β-Si₃N₄(0001) slab covered with 6.0 Cl/nm² and 6.0 NH/nm², etch step (*N)2(*NH)SiCl + HF(g) + NH3(g) → (*N)2(*NH)SiF + HCl(g) + NH3(g) (HF replacing Cl, with NH3 as the proton's relay), 1.50 nm² cell | RPBE//r2SCAN+rVV10 (remark: not checked against measurements) | combined adsorption energy E_ads of both molecules in the pre-reaction complex (negative if favourable): -0.22 eV | energy of the separated products relative to the separated reactants: -0.74 eV
atomic H adsorbed on Mo(110) precovered with 3.6 Br per nm², 1.12 nm² cell | r2SCAN+rVV10//rev-vdW-DF2 (remark: the same calculation in rev-vdW-DF2 missed its lab check on clean surfaces) | formation energy relative to H₂(g): -0.79 eV | E_ads − E_ads(clean surface), positive if weaker: 0.02 eV
fragmentation of surface-bound Al(N(CH₃)₂)(acac) into Al(N(CH₃)₂) and acetylacetonate adsorbates on IrAl(110) terminated by aluminum and iridium, acac: acetylacetonate | RPBE//rev-vdW-DF2 (remark: this method puts whole depositions too far uphill) | ΔE_rxn (species adsorbed separately): 1.33 eV
a-InGaZnO (In:Ga:Zn = 2:1:3), In atom (bonded to 5 O; 3.60 Å from the defect) at an O vacancy holding one H (charge +1; as H on metal; the missing O was bonded to 2 In and 1 Zn; nearest metals Zn at 1.8 Å, In at 2.0 Å, In at 2.3 Å, In at 3.3 Å and Zn at 3.5 Å) | r²SCAN (remark: not checked against measurements; a learned potential made the glass; without the cell's charged background, about 0.2 eV higher per unit of positive charge; with the core hole its sign may differ) | In 1s XPS binding energy shift (initial-state approximation) referenced to the mean of all In sites in the defect-free film: -0.08 eV | ΔE_B(In 1s, initial state) with respect to the same site in the defect-free cell: 0.06 eV
c-indium oxide, carbon–aluminum complex (C_O–Al_In), charge +2, C1 symmetry, local vibrational mode: the 7th highest of 7, in a phonon gap | r²SCAN (remark: its lab check passed, but had no case like this; the structure may be metastable in r2SCAN) | harmonic isotope shift ν(¹³C) − ν(¹²C) for substitution of the defect C atom: -0.4 cm-1
reaction AlH2(iPr-amd)* → AlH2* + iPr-amd* on Al-terminated θ-CuAl2(001), iPr-amd: N,N'-diisopropylacetamidinate | rev-vdW-DF2 (remark: this method missed its lab check; the barrier may be too low, as DFT didn't follow the whole path; DFT didn't follow the whole path) | E_a from the adsorbed reactant: 0.82 eV | transition-state energy referenced to the vapor-phase reactant: -1.03 eV
amorphous In-Ga-O with In:Ga = 1:1, O atom (bonded to 2 In and 1 Ga; 3.24 Å from the defect) at interstitial H (charge -1; as H on metal; nearest metals Ga at 1.8 Å, In at 2.0 Å, In at 2.7 Å, In at 3.1 Å and In at 3.4 Å) | LAK on r2SCAN geometries (remark: such values missed their lab check; a learned potential made the glass; usually not the lowest form at this charge; includes a lasting rearrangement of the glass) | ¹⁷O NMR quadrupolar coupling parameter C_Q: 4.83 MHz
otherwise clean Si(001)-2×1 under +3.0% in-plane strain, reaction PH2* → PH* + H* (decomposition of an adsorbed fragment; the group's H moves to a surface Si atom that is two bonds from its site, and its P atom bonds to a surface Si atom that is two bonds from its site) at the two atoms of one dimer (Si-PH2 and Si-H), 2.51 nm² cell | HSE06-D3(BJ)//r2SCAN+rVV10 (remark: r2SCAN+rVV10 missed its lab check on barriers; a bare dimer is flat rather than buckled in some state; a spin crossing wasn't calculated; a structure isn't fully relaxed; its electronic state is in doubt; on this stretched face a flat dimer may be lower) | reverse barrier: 1.27 eV
loss of one H atom from adsorbed CH₂C(C)C(C)CHO to the Ru(0001) surface, leaving CH₂C(C)C(C)CO* and H* | harmonic transition-state theory on RPBE//rev-vdW-DF2 | log₁₀ of the forward rate constant k_f (s⁻¹) at 200 °C: 9.0 | log₁₀ of the forward rate constant k_f (s⁻¹) at 300 °C: 9.9 | log₁₀ of the forward rate constant k_f (s⁻¹) at 400 °C: 10.5 | lg(k_rev/s⁻¹) at 300 °C, site-normalised, unit coverages: 7.7
HfZrO4 (Pc), F on O's site next to interstitial H, polar orthorhombic phase, Hf and Zr in alternate (001) planes, charge +1, spin 1/2, on the O site with 1 Hf and 2 Zr at a mean 2.11 Å, about C1 symmetry, nucleus: Zr with 6 O at 2.10 to 2.40 Å and 1 F at 2.20 Å, with the most spin | HSE06 (remark: not checked against measurements; this charge is never the stable one) | C_Q(⁹¹Zr): 21.6 MHz | asymmetry of the EFG tensor: 0.43
free-standing ZrO₂ slab (parent phase: monoclinic P21/c, orientation: (110), cation layers: 8), in-plane lattice relaxed, with areas as cut, bare | r2SCAN+rVV10 (remark: not checked against measurements) | surface formation energy (mean of both faces): 1.67 J/m2 | energy with respect to the bulk monoclinic (P21/c) phase: 502.1 meV per cation | magnitude of the vacuum-level offset between the two faces: 0.00 eV
free-standing (100)-oriented anatase TiO₂ film (I41/amd, 8 cation layers thick), 2×1 cell, with 4 × (O replaced by NH) on each face per 72 Å² cell | one-shot HSE06 on r2SCAN+rVV10 orbitals and geometries (remark: not checked against measurements; sensitive to the arrangement of H) | ionisation energy minus that of the adsorbate-free film (taken from the bulk valence band edge, mean of both sides): -0.76 eV
amorphous InGaZnO₄ (a-InGaZnO₄), O atom (bonded to 3 In and 1 Ga; to 2 In and 1 Ga without the defect; 2.63 Å from the defect) at interstitial H (charge -1; as H on metal; nearest metals In at 1.8 Å, In at 1.8 Å, Ga at 2.7 Å, Ga at 3.1 Å and In at 3.2 Å) | HSE06 on r2SCAN geometries (remark: such values missed their lab check; a learned potential made the glass; usually not the lowest form at this charge) | ¹⁷O NMR quadrupolar coupling parameter C_Q: -1.77 MHz
a-InGaZnO (In:Ga:Zn = 5:1:6), O atom (bonded to 3 In; to 4 In without the defect; 2.69 Å from the defect) at an O vacancy (charge 0; the missing O was bonded to 1 In, 1 Ga and 1 Zn; nearest metals Ga at 1.5 Å, Zn at 1.7 Å, In at 2.4 Å, Zn at 3.2 Å and In at 3.7 Å) | r²SCAN (remark: not checked against measurements; a learned potential made the glass; with the core hole its sign may differ) | O 1s XPS binding energy shift (initial-state approximation) referenced to the mean of all O sites in the defect-free film: -0.16 eV | ΔE_B(O 1s, initial state) with respect to the same site in the defect-free cell: -0.15 eV
gas-phase ion-pair formation e⁻ + WCl5(NCMe) → WCl5⁻ + MeCN⁺ + e⁻, NCMe: acetonitrile | ωB97M-V//ωB97X-D3(BJ) (remark: not checked against measurements) | reaction threshold energy from thermochemistry at 0 K: 9.10 eV
calcium- and zirconium-codoped wurtzite AlN, with 25% and 25% of cation sites occupied, respectively, stress-free, one quasi-random Al24Ca12Zr12N48 cell, lowest unconstrained path found for polarization reversal in 48 formula units | r²SCAN (remark: not checked against measurements) | polarization switching barrier: 35.3 meV per formula unit
bare Ru(0001) versus methylated amorphous SiO₂ (SiOCH model) with 2.8 Si-CH₃ per nm² and 1.4 OH per nm², initial uptake of bis(ethylcyclopentadienyl)ruthenium after the inhibitor hexamethyldisilazane (100 Pa; a layer with a one-molecule gap in each cell wherever it stays, which leaves SiOCH with none), precursor at 10 Pa | transition-state theory on rev-vdW-DF2//r2SCAN+rVV10 (no better than guessing on published processes) (remark: this method missed its lab check on sticking probabilities; first steps on ideal surfaces, not a film's selectivity; one patch of a glass that a learned potential made; the limits are for a further step that takes 1 s or no time; the slab may have a lower form; this approach missed its lab check on selectivity; uptake on Ru(0001) may be too high; uptake on SiOCH may be too high) | lower bound on the uptake rate on Ru(0001) relative to that on SiOCH at 150 °C, as log10: 19.1 | upper limit of the log10 uptake-rate ratio Ru(0001)/SiOCH at 150 °C: 22.0
gas-phase dissociation WEtF5⁻ → WEtF4 + F⁻ | ωB97M-V//ωB97X-D3(BJ) (remark: not checked against measurements) | dissociation energy at 0 K: 3.72 eV
bare TiN(100), reaction [C6H6N]* + HfCl4 → Cl* + [C6H6N]HfCl3 at a full inhibitor layer of aniline (bound by aniline → C6H6N* + ½ H2; 4.5 per nm²), 1.78 nm² cell | rev-vdW-DF2//r2SCAN+rVV10 (remark: not checked against measurements; in the adsorbed product the ligand only bridges to the surface; other bonds change too) | reaction energy from the separated reactants to the adsorbed products: 0.68 eV
reaction MoHCp2* → MoH(Cp)* + (Cp)* on Si-terminated tetragonal MoSi2(112) | harmonic transition-state theory on RPBE//rev-vdW-DF2 | log₁₀ of the forward rate constant k_f (s⁻¹) at 200 °C: 2.7 | log₁₀ of the forward rate constant k_f (s⁻¹) at 300 °C: 4.5 | log₁₀ of the forward rate constant k_f (s⁻¹) at 400 °C: 5.7
bilayer of GaSe-type In2SSe (Se-In-In-S from the bottom) on InSe in AbbA BaaB stacking, sites lettered from the bottom, anions in capitals, strained to a common lattice | optB86b-vdW (remark: not checked against measurements) | calculated bandgap: 1.10 eV
heavily bismuth-doped 3C-SiC (F-43m) with 0.926% silicon-site substitution (4.5×10²⁰ cm⁻³), periodic array of neutral dopants, at the undoped r2SCAN lattice, no spin-orbit coupling | r²SCAN (remark: the same calculation in HSE06 missed its lab check) | calculated doping-induced band gap change between the host-like band edges: 0.004 eV
first-order saddle point on the gas-phase potential energy surface for SiCl₃(CH₂CH₂CH₃) + SiH(OSiH₃)₃ → Si(OSiH₃)₃(SiCl₂(CH₂CH₂CH₃)) + HCl, singlet path; second reactant: a molecular model of a hydride; surface modeled: silica | ωB97X-D3(BJ) | magnitude of the imaginary vibrational frequency: 895 cm-1 | silicon–hydrogen interatomic distance for the additional bond joining the reactants: 1.66 angstrom | Si–H Mayer BO (additional inter-reactant bond): 0.33 | net charge of the first reactant fragment from Hirshfeld population analysis: -0.08 e
tetragonal (P42/nmc) Hf0.5Zr0.5O2 with Lu on 12.5% of the cation sites and Nb on 12.5% of the cation sites, stress-free, one quasi-random Hf12Zr12Lu4Nb4O64 cell | r2SCAN+rVV10 (remark: this method missed its lab check) | mean static dielectric constant at fixed strain: 37.9 | lowest principal static dielectric constant at constant strain: 21.1 | intermediate principal static dielectric constant at constant strain: 43.6 | largest principal static dielectric constant at fixed strain: 49.0